Simulation summary

| Formula | Case | Theory | Remark | Stable charge state at the VBM of Si$_{0.75}$Ge$_{0.25}$ [e] | Stable defect charge state at E$_{F}$ = E$_{C}$ of Si$_{0.75}$Ge$_{0.25}$ [e] |
|---|---|---|---|---|---|
| C on Si's site with added H near the interface of pseudomorphic Si0.75Ge0.25 on Si(001) | 3.4 Å into the Si0.75Ge0.25 from interface 1 | TASK | one site in one model; shallow levels aren't counted | 0.00 | -1 |